Relaxed structures from a DFT study of O on As's site at the Al core of the 30° Shockley partial in AlAs (F-43m)

They can include metastable forms and reference structures, such as a clean host or a free molecule. Learned potentials proposed many of the starting structures, and made any amorphous part.

The defect in the dipole's cell (Al288As287O, net moment 1 μB), relaxed in r2SCAN:
576
Lattice="21.4726 -19.6914 0.9582 20.3661 19.6914 -0.876 0 0 16.0645" pbc="T T T"
As 12.513 9.415 -0.368
Al 28.769 10.245 -0.324
As 17.221 6.142 -0.202
As 24.19 6.135 -0.182
Al 19.547 6.952 -0.174
Al 26.498 6.958 -0.242
As 19.515 9.409 -0.187
As 26.465 9.413 -0.243
Al 14.849 10.231 -0.248
Al 21.836 10.223 -0.186
As 14.871 12.695 -0.222
Al 17.205 13.51 -0.153
Al 24.148 13.498 -0.182
Al 17.294 3.687 -0.137
Al 24.268 3.679 -0.121
As 21.833 12.682 -0.15
As 17.265 15.97 -0.066
As 24.167 15.958 -0.105
Al 15.247 0.416 0.04
Al 22.094 0.402 0.032
Al 19.597 16.803 -0.045
As 12.999 -0.459 0.127
Al 29.155 0.578 0.138
Al 13.021 -2.922 0.279
Al 26.956 -2.845 0.253
As 29.342 -6.954 0.396
Al 10.747 -6.304 0.46
Al 31.65 -6.049 0.523
As 10.782 -3.892 0.467
As 31.643 -3.541 0.479
As 8.402 -7.006 0.586
Al 6.1 -2.901 0.707
Al 34.01 -2.802 0.837
As 6.142 -0.428 0.847
Al 3.899 0.441 0.954
As 41.247 -0.424 1.06
Al 38.941 0.407 1.121
As 33.981 -0.346 1.193
As 4.229 2.884 1.204
Al 6.591 3.683 1.272
As 6.65 6.143 1.375
Al 34.521 3.73 1.455
As 34.571 6.186 1.498
As 32.213 2.984 1.611
Al 8.998 6.929 1.559
Al 29.952 7.029 1.645
Al 11.347 10.257 1.619
As 11.442 2.818 1.666
As 13.708 6.137 1.714
As 29.939 9.472 1.668
As 9.595 -0.612 1.754
O 29.965 0.326 1.753
Al 13.768 3.678 1.787
Al 27.729 3.719 1.821
As 20.712 6.134 1.842
As 27.66 6.173 1.764
Al 23.03 6.949 1.828
Al 16.041 6.955 1.793
As 16.021 9.415 1.772
As 22.994 9.406 1.819
Al 18.35 10.229 1.821
Al 25.309 10.22 1.778
As 25.299 12.677 1.81
As 18.466 2.862 1.893
As 25.434 2.86 1.884
Al 20.786 3.677 1.903
As 18.361 12.689 1.856
Al 20.685 13.508 1.87
Al 23.053 16.802 1.931
As 23.28 -0.418 2.042
Al 25.591 0.397 2.012
As 20.733 15.969 1.955
As 16.319 -0.412 2.103
Al 11.789 0.404 2.055
Al 18.626 0.41 2.057
As 18.749 -16.821 2.2
Al 21.064 -15.988 2.164
As 21.138 -13.527 2.243
As 21.097 -3.688 2.185
Al 16.448 -2.869 2.211
Al 23.417 -2.87 2.193
Al 31.771 0.615 2.16
Al 16.515 -12.697 2.299
Al 23.461 -12.706 2.254
As 16.53 -10.238 2.327
As 23.494 -10.243 2.284
Al 18.844 -9.422 2.284
Al 25.822 -9.425 2.332
As 18.83 -6.963 2.268
As 25.829 -6.961 2.308
Al 14.187 -6.161 2.348
Al 21.148 -6.146 2.254
As 14.147 -3.702 2.307
As 28.154 -3.671 2.295
Al 28.164 -6.139 2.382
Al 9.565 -3.013 2.394
As 30.495 -10.285 2.477
Al 11.898 -9.443 2.458
As 11.884 -6.995 2.492
As 32.837 -6.958 2.534
Al 7.24 -6.204 2.608
Al 30.492 -2.834 2.555
Al 35.176 -6.154 2.732
As 7.253 -3.752 2.665
Al 7.494 0.414 2.734
As 35.225 -3.69 2.811
Al 37.574 -2.884 2.902
As 2.823 -0.424 2.97
Al 0.526 0.416 3.026
As 37.718 -0.421 3.081
Al 35.396 0.391 3.145
As 7.816 2.823 3.266
As 35.647 2.858 3.423
Al 29.281 0.308 3.548
Al 33.432 7 3.526
Al 10.188 3.589 3.608
Al 31.116 3.843 3.629
As 10.181 6.071 3.597
As 31.103 6.271 3.642
Al 12.512 6.935 3.701
As 12.512 9.41 3.653
Al 28.78 10.25 3.695
As 28.906 2.804 3.767
As 14.949 2.857 3.835
As 17.214 6.133 3.816
As 24.196 6.136 3.833
Al 19.542 6.948 3.845
Al 26.505 6.964 3.781
As 19.515 9.409 3.83
As 26.472 9.42 3.778
Al 14.845 10.236 3.769
Al 21.837 10.226 3.832
As 14.862 12.704 3.795
Al 24.162 13.509 3.836
As 26.88 -0.406 3.949
As 21.96 2.858 3.917
Al 17.284 3.675 3.885
Al 24.27 3.676 3.881
As 21.844 12.688 3.867
Al 17.196 13.515 3.865
As 24.213 15.974 3.91
Al 22.12 0.403 4.038
As 17.245 15.977 3.954
Al 19.576 16.804 3.972
As 19.816 -0.417 4.058
Al 15.095 0.409 4.079
As 22.21 -16.815 4.166
Al 17.585 -15.996 4.216
Al 24.542 -15.987 4.178
As 17.619 -3.694 4.215
As 24.602 -3.686 4.22
Al 19.928 -2.872 4.183
Al 26.928 -2.854 4.245
As 12.755 -0.427 4.191
As 17.659 -13.531 4.292
As 24.619 -13.528 4.265
Al 19.975 -12.706 4.258
Al 26.953 -12.715 4.332
As 20.001 -10.244 4.289
Al 15.377 -9.427 4.346
Al 22.323 -9.424 4.288
As 15.36 -6.972 4.339
As 22.317 -6.963 4.27
Al 17.669 -6.151 4.278
Al 24.644 -6.147 4.298
Al 12.962 -2.881 4.301
As 26.991 -10.252 4.352
As 13.071 -10.25 4.433
As 29.345 -6.969 4.418
Al 29.326 -9.441 4.463
Al 31.691 -6.165 4.546
Al 10.691 -6.145 4.486
As 10.648 -3.653 4.499
As 31.758 -3.708 4.512
As 8.395 -6.988 4.605
Al 6.17 -2.899 4.719
Al 34.089 -2.86 4.841
As 6.425 -0.432 4.814
Al 32.077 0.602 4.816
Al 4.08 0.411 4.94
As 41.163 -0.421 5.078
Al 38.853 0.411 5.135
As 34.28 -0.417 5.175
As 4.258 2.867 5.211
Al 6.608 3.672 5.271
Al 34.53 3.735 5.448
As 6.658 6.135 5.38
As 34.577 6.188 5.516
As 32.243 2.947 5.587
Al 9 6.926 5.57
As 11.398 2.788 5.708
As 13.696 6.118 5.737
Al 29.951 7.008 5.674
As 29.937 9.455 5.688
Al 11.352 10.236 5.653
Al 27.743 3.636 5.776
Al 13.745 3.653 5.814
As 27.673 6.111 5.759
Al 16.032 6.945 5.81
Al 23.032 6.942 5.842
As 16.016 9.408 5.785
As 22.993 9.401 5.836
Al 18.347 10.226 5.835
Al 25.307 10.214 5.796
As 25.293 12.67 5.833
As 30.153 -0.445 5.889
As 25.434 2.844 5.883
As 18.473 2.861 5.907
Al 20.793 3.674 5.916
As 20.714 6.131 5.857
As 18.36 12.688 5.867
Al 20.684 13.51 5.881
Al 23.055 16.809 5.932
As 23.314 -0.42 6.04
Al 18.641 0.407 6.041
Al 25.645 0.39 5.961
As 20.736 15.972 5.959
As 16.34 -0.42 6.058
As 18.723 -16.821 6.212
Al 21.045 -15.99 6.179
As 21.093 -3.69 6.205
Al 16.448 -2.876 6.21
Al 23.413 -2.875 6.204
As 21.127 -13.529 6.258
Al 16.519 -12.695 6.315
Al 23.451 -12.705 6.271
As 16.529 -10.237 6.348
As 23.486 -10.246 6.3
Al 18.843 -9.422 6.302
Al 25.816 -9.433 6.349
As 18.827 -6.963 6.289
As 25.817 -6.972 6.321
Al 14.189 -6.171 6.347
Al 21.145 -6.148 6.272
As 14.148 -3.713 6.285
As 28.123 -3.692 6.295
Al 11.662 0.39 6.275
Al 11.894 -9.456 6.441
As 11.885 -7.008 6.438
Al 28.147 -6.15 6.397
Al 30.454 -2.834 6.371
As 30.496 -10.29 6.494
As 32.85 -6.988 6.585
Al 7.234 -6.216 6.638
Al 9.537 -3.01 6.633
As 7.23 -3.769 6.72
Al 35.179 -6.157 6.764
As 35.226 -3.69 6.87
Al 37.57 -2.876 6.936
As 2.845 -0.414 6.911
Al 0.539 0.418 6.986
Al 7.362 0.438 6.957
As 37.691 -0.412 7.143
Al 35.374 0.443 7.244
As 9.539 -0.604 7.255
As 7.776 2.857 7.304
As 35.632 2.894 7.45
Al 33.421 6.998 7.542
Al 10.164 3.606 7.639
Al 31.12 3.723 7.628
As 10.172 6.083 7.617
As 31.114 6.184 7.648
Al 12.509 6.933 7.725
As 12.516 9.404 7.684
Al 28.77 10.232 7.709
As 28.857 2.85 7.811
As 14.973 2.858 7.849
As 17.22 6.141 7.831
As 24.198 6.118 7.845
Al 26.513 6.924 7.779
As 19.513 9.41 7.846
As 26.471 9.387 7.785
Al 14.85 10.229 7.787
Al 21.834 10.223 7.847
As 14.873 12.694 7.815
Al 29.015 0.396 7.902
As 21.965 2.849 7.932
Al 17.295 3.685 7.896
Al 24.28 3.658 7.897
Al 19.546 6.951 7.859
As 21.83 12.683 7.884
Al 17.205 13.512 7.881
Al 24.144 13.5 7.851
As 24.164 15.96 7.928
As 26.722 -0.433 8.03
Al 22.124 0.393 8.043
As 17.266 15.973 7.968
Al 19.597 16.807 7.987
As 19.801 -0.415 8.073
Al 15.25 0.415 8.075
As 22.213 -16.815 8.17
Al 17.581 -15.992 8.238
Al 24.547 -15.989 8.18
As 17.602 -3.688 8.232
As 24.589 -3.7 8.234
Al 19.916 -2.871 8.199
As 13.001 -0.46 8.161
As 17.659 -13.529 8.31
As 24.621 -13.529 8.271
Al 19.974 -12.708 8.276
Al 26.959 -12.724 8.342
As 20 -10.247 8.306
Al 22.321 -9.43 8.306
As 22.311 -6.971 8.286
Al 24.636 -6.157 8.313
Al 17.657 -6.148 8.295
Al 13.021 -2.924 8.312
Al 26.914 -2.88 8.263
As 26.993 -10.257 8.366
As 13.048 -10.235 8.45
Al 15.363 -9.426 8.364
As 15.343 -6.967 8.358
As 29.34 -6.963 8.431
Al 29.328 -9.438 8.477
Al 10.746 -6.308 8.493
Al 31.668 -6.096 8.539
As 10.782 -3.896 8.5
As 31.69 -3.612 8.455
As 8.402 -7.016 8.619
Al 6.097 -2.9 8.74
Al 34.04 -2.819 8.872
As 6.137 -0.426 8.879
Al 3.892 0.442 8.984
As 41.241 -0.419 9.081
Al 38.933 0.411 9.133
As 34.182 -0.371 9.243
As 4.226 2.885 9.236
Al 6.589 3.684 9.305
As 6.649 6.144 9.409
Al 34.529 3.748 9.495
As 34.58 6.198 9.533
Al 8.996 6.932 9.593
As 11.442 2.817 9.7
As 32.226 3.01 9.651
Al 29.961 6.997 9.669
As 29.942 9.446 9.695
Al 11.343 10.265 9.662
As 9.594 -0.613 9.787
Al 13.768 3.677 9.822
Al 27.737 3.665 9.842
As 13.709 6.135 9.754
As 27.671 6.129 9.788
Al 16.041 6.954 9.827
As 16.021 9.415 9.807
As 22.996 9.399 9.847
Al 25.311 10.213 9.8
As 25.299 12.672 9.838
As 25.433 2.849 9.919
As 18.472 2.859 9.924
Al 20.794 3.669 9.931
As 20.716 6.128 9.871
Al 23.035 6.939 9.854
Al 18.349 10.23 9.854
As 18.359 12.692 9.891
Al 20.682 13.511 9.903
As 30.063 -0.434 9.986
Al 25.585 0.394 10.045
As 20.73 15.973 9.989
Al 23.049 16.805 9.964
As 16.332 -0.413 10.134
As 23.279 -0.426 10.079
Al 11.788 0.403 10.088
Al 18.645 0.406 10.086
As 18.737 -16.818 10.224
Al 21.056 -15.99 10.192
As 21.09 -3.692 10.217
Al 16.451 -2.871 10.243
Al 23.41 -2.881 10.223
As 21.134 -13.53 10.273
Al 16.521 -12.691 10.332
Al 23.458 -12.711 10.286
As 23.487 -10.25 10.316
Al 18.844 -9.422 10.316
As 18.826 -6.964 10.301
As 25.811 -6.976 10.337
Al 21.144 -6.15 10.286
As 14.149 -3.704 10.339
As 28.099 -3.697 10.319
As 16.53 -10.235 10.359
Al 25.815 -9.436 10.363
Al 14.187 -6.165 10.38
Al 28.139 -6.154 10.413
Al 9.564 -3.015 10.425
Al 30.418 -2.832 10.383
Al 32.191 0.664 10.356
As 30.493 -10.282 10.512
Al 11.896 -9.452 10.489
As 11.884 -7.002 10.523
As 32.833 -6.946 10.582
Al 7.239 -6.206 10.637
As 7.252 -3.754 10.696
Al 35.178 -6.158 10.772
Al 7.491 0.415 10.766
As 35.229 -3.698 10.859
Al 37.581 -2.886 10.944
As 2.816 -0.421 11.001
As 37.801 -0.431 11.135
Al 0.517 0.418 11.056
Al 35.505 0.381 11.223
As 7.815 2.824 11.298
As 35.654 2.861 11.463
Al 10.187 3.59 11.64
As 10.18 6.074 11.63
Al 33.434 7 11.563
Al 31.145 3.831 11.694
As 31.105 6.264 11.681
Al 12.51 6.943 11.737
As 12.508 9.422 11.694
Al 28.782 10.246 11.717
As 17.217 6.132 11.847
Al 26.507 6.961 11.795
As 26.474 9.418 11.799
Al 14.845 10.237 11.805
As 14.86 12.703 11.836
As 14.953 2.854 11.867
As 28.895 2.863 11.854
Al 17.287 3.673 11.914
Al 24.27 3.671 11.921
As 24.2 6.131 11.863
Al 19.545 6.946 11.873
As 19.517 9.407 11.86
Al 21.839 10.224 11.86
As 21.845 12.687 11.896
Al 17.194 13.513 11.903
Al 24.162 13.508 11.863
As 24.213 15.974 11.94
As 21.962 2.854 11.953
As 17.243 15.974 11.998
Al 19.575 16.804 12.01
As 19.83 -0.417 12.098
As 26.726 -0.421 12.099
Al 15.1 0.407 12.108
Al 22.138 0.401 12.087
Al 29.03 0.393 12.079
As 22.205 -16.812 12.196
Al 24.539 -15.985 12.209
As 17.622 -3.692 12.249
Al 19.932 -2.872 12.22
As 12.758 -0.427 12.222
Al 17.589 -15.994 12.253
As 17.665 -13.528 12.325
As 24.619 -13.525 12.297
Al 19.979 -12.706 12.29
As 20.001 -10.244 12.322
Al 22.322 -9.427 12.321
As 22.311 -6.967 12.303
Al 24.636 -6.154 12.331
Al 17.671 -6.149 12.312
As 24.586 -3.697 12.257
Al 12.963 -2.882 12.332
Al 26.909 -2.871 12.296
Al 26.954 -12.71 12.365
As 26.993 -10.245 12.385
Al 15.379 -9.425 12.38
As 15.361 -6.971 12.373
As 29.344 -6.949 12.446
As 13.073 -10.248 12.467
Al 29.329 -9.425 12.495
Al 10.692 -6.146 12.515
As 10.648 -3.654 12.529
As 31.689 -3.571 12.474
As 8.396 -6.991 12.631
Al 31.667 -6.066 12.555
Al 6.169 -2.898 12.75
As 6.422 -0.431 12.845
Al 34.071 -2.849 12.872
Al 4.076 0.413 12.971
Al 32.266 0.672 12.957
As 41.182 -0.422 13.126
Al 38.88 0.411 13.199
As 4.257 2.87 13.243
As 34.413 -0.439 13.266
Al 6.608 3.675 13.303
As 6.659 6.14 13.412
Al 34.564 3.76 13.5
As 34.595 6.209 13.553
Al 9.002 6.935 13.601
As 11.399 2.788 13.739
As 32.275 3.019 13.681
Al 29.951 7.031 13.702
As 29.938 9.473 13.718
Al 11.339 10.282 13.677
Al 13.745 3.652 13.844
Al 27.712 3.714 13.825
As 13.698 6.118 13.767
As 27.659 6.169 13.801
Al 16.034 6.944 13.84
As 16.019 9.407 13.817
Al 25.308 10.216 13.82
As 18.473 2.861 13.939
As 25.426 2.861 13.939
Al 20.792 3.676 13.949
As 20.715 6.133 13.888
Al 23.032 6.946 13.871
As 22.994 9.403 13.864
Al 18.349 10.223 13.866
As 18.363 12.685 13.901
As 25.294 12.672 13.86
Al 20.687 13.507 13.913
As 20.738 15.969 13.992
Al 23.058 16.807 13.964
As 16.34 -0.42 14.089
As 23.304 -0.414 14.126
Al 18.64 0.408 14.073
Al 25.622 0.409 14.112
As 18.73 -16.818 14.25
Al 21.05 -15.987 14.215
As 21.1 -3.685 14.244
Al 16.45 -2.875 14.243
As 30.301 -0.312 14.164
As 21.132 -13.526 14.292
Al 16.534 -12.683 14.349
Al 23.455 -12.7 14.304
As 23.492 -10.239 14.333
Al 18.85 -9.416 14.336
As 18.832 -6.957 14.324
Al 21.15 -6.143 14.308
As 14.149 -3.71 14.317
As 28.134 -3.663 14.334
Al 23.421 -2.87 14.252
Al 11.662 0.39 14.304
As 16.537 -10.227 14.382
Al 25.821 -9.422 14.382
As 25.825 -6.958 14.354
Al 14.191 -6.167 14.38
Al 28.154 -6.128 14.429
Al 30.449 -2.761 14.425
As 30.496 -10.278 14.524
Al 11.898 -9.448 14.472
As 11.887 -7.001 14.47
As 32.821 -6.922 14.604
Al 7.236 -6.215 14.665
As 7.231 -3.768 14.749
Al 9.538 -3.01 14.663
Al 35.168 -6.149 14.8
As 35.203 -3.688 14.906
As 2.852 -0.416 14.948
Al 37.557 -2.876 14.975
Al 0.55 0.418 15.031
Al 7.362 0.439 14.988
As 37.708 -0.416 15.211
As 9.539 -0.603 15.285
Al 35.384 0.424 15.342
As 7.777 2.858 15.334
As 35.65 2.882 15.494
As 10.173 6.085 15.646
Al 33.433 7.021 15.575
Al 10.165 3.607 15.669
Al 31.124 3.81 15.69
As 31.117 6.251 15.688
Al 12.508 6.94 15.748
As 28.849 2.969 15.845
As 14.972 2.859 15.879
As 21.956 2.858 15.97
As 19.781 -0.413 16.113
As 26.868 -0.383 16.133
As 22.218 -16.813 16.205
Al 24.551 -15.986 16.214
Al 19.916 -2.868 16.234
Al 17.594 -15.993 16.28
As 17.665 -13.527 16.345
As 24.624 -13.526 16.305
Al 19.98 -12.703 16.31
As 20.008 -10.241 16.339
Al 22.329 -9.419 16.339
As 22.327 -6.957 16.32
Al 17.66 -6.144 16.329
Al 24.654 -6.136 16.35
As 17.603 -3.685 16.266
As 24.623 -3.673 16.277
Al 26.961 -12.719 16.375
As 26.995 -10.251 16.399
Al 15.37 -9.416 16.397
As 15.346 -6.959 16.392
As 13.055 -10.217 16.483
Al 29.33 -9.431 16.51
